First-principles data

[PBEsol] K₂AgBiSb₂ in P-4m2, No. 115: atomic volume = 33.0 A^3/atom